First-principles data

Compound, Space group, Case, Functional, Remark, Result
lithium hexafluorogermanate (Li₂GeF₆), "P321, trigonal", -, DFT-r2SCAN, -, maximum polar LO phonon wavenumber 683 1/cm
talc (Mg₃Si₄O₁₀(OH)₂), "P-1, triclinic", p-type transport, HSE06+SOC, "The holes are so heavy that they may hop rather than move in bands, which the calculation assumes", absolute Seebeck coefficient S(T = 600 K) at doping level N = 1e+18 cm⁻³ 833 μV/K; absolute Seebeck coefficient S(T = 600 K) at doping level N = 1e+19 cm⁻³ 635 μV/K; absolute Seebeck coefficient S(T = 600 K) at doping level N = 1e+20 cm⁻³ 437 μV/K; absolute Seebeck coefficient S(T = 600 K) at doping level N = 1e+21 cm⁻³ 241 μV/K
TiMnCoSi, "F-43m, cubic", -, DFT-r2SCAN, -, averaged LO-phonon energy E_LO 53 meV
TbIr₃B₂, "P6/mmm, hexagonal", -, DFT-r2SCAN, -, highest phonon energy ħω_max 90 meV
CdZn₂S₃, "Cc, monoclinic", -, DFT-r2SCAN, without LO-TO splitting, highest-frequency Γ mode without LO–TO splitting 328 1/cm
Sn3O4, P42/mbc, -, DFT-r2SCAN, -, Sn RMS displacement per axis at 298 K 0.099 Å; O RMS displacement per axis at 298 K 0.109 Å
Ca₃GaN₃, "P6₃/m, hexagonal", -, r2SCAN+SOC, "The undoped crystal's own electrons and holes change the coefficient by 10 μV/K or more up to 10¹⁸ per cm³ at 900 K, and the second set's often at heavier doping and lower temperature too. Those values hang on the gap, and on giving electrons and holes the same relaxation time. r2SCAN usually makes a gap too narrow. HSE06 gives these bands a gap of 1.86 eV", undoped conductivity σ divided by scattering time τ at 900 K 0.0041 ×10¹⁸ per Ω m s
MgZn₄O₅, "P3m1, trigonal", -, DFT-r2SCAN, signs depend on the cell's orientation, piezoelectric stress constant (e15) 0.48 C/m2; piezoelectric stress constant (e22) 0.00 C/m2; piezoelectric stress constant (e31) 0.62 C/m2; piezoelectric stress constant (e33) -1.37 C/m2